Computed values

According to PBEsol, the solute Mn on the (111) surface of Ir in Fm-3m (unreconstructed, with the B step (close-packed, with a triangular microfacet), on the vicinal (332) surface with terraces 12.5 Å wide, one Mn per 8.1 Å of step, with Mn attached to the step as an adatom) has a height h above the ideal (unrelaxed) step edge of -0.18 Å, a lateral offset from the unrelaxed step edge toward the lower terrace of 2.19 Å and a shortest manganese-iridium distance of 2.48 Å.